First-principles data

CH3CHOH adsorbed on Mo(110) with a precoverage of 1.7 C6H6 nm⁻², 1.75 nm² cell by optB88-vdW//rev-vdW-DF2 (remark: the same calculation in rev-vdW-DF2 missed its lab check on clean surfaces; the clean surface's cell may differ in width) -> ΔE_ads relative to the clean surface (positive = weaker adsorption) 0.28 eV